WTeSe, sheet by LDA → VBM depth below vacuum 5.06 eV
Ga4TeSeS2, 2D form by PBEsol+D3(BJ) (remark: doubtful) → VBM depth below vacuum 5.39 eV
BiInS3, 2D form by LDA → VBM depth below vacuum 6.68 eV
ordered PbS0.5Se0.5, 2D form, ε_yy = +2%, other strain components zero, y in-plane and ⊥ shortest lattice vector by r2SCAN (remark: doubtful) → VBM depth below vacuum 4.63 eV
Sn3GeSSe7, 2D form, +2% in-plane biaxial strain by PBE (remark: doubtful) → VBM depth below vacuum 6.16 eV
MoSeTe, sheet by PBE → VBM depth below vacuum 4.98 eV
InScTe3, sheet by PBEsol (remark: doubtful) → VBM depth below vacuum 4.93 eV
Sn2Ge2SeTe3, 2D form, +0.8% in-plane biaxial strain by rev-vdW-DF2 (remark: doubtful) → VBM depth below vacuum 4.19 eV
InI, 2D form by r2SCAN → VBM depth below vacuum 5.12 eV
ZnGeBr6, 2D form by PBE → VBM depth below vacuum 6.99 eV
KBr, 2D form by PBEsol → VBM depth below vacuum 6.06 eV
WS2, 2D form, +1% in-plane biaxial strain by r2SCAN → VBM depth below vacuum 5.84 eV